DFT results

According to r2SCAN, the 193Ir Mössbauer resonance in W2RhIr2B5 [Imm2] has an isomer shift against Ir metal (Ir) of 0.02 mm/s.

At the r²SCAN+rVV10 level, the 193Ir Mössbauer resonance in BaLaIr [P-3m1] shows an isomer shift against Ir metal (Ir) of 3.28 mm/s.

At the r2SCAN level, the 193Ir Mössbauer spectrum of Mg4RhIrGe2 [P-6m2] shows an isomer shift against Ir metal (Ir) of 0.35 mm/s.

According to r2SCAN, the 193Ir Mössbauer resonance in CaRhIr2Al4 [R-3m] has an isomer shift against Ir metal (Ir) of 0.41 mm/s.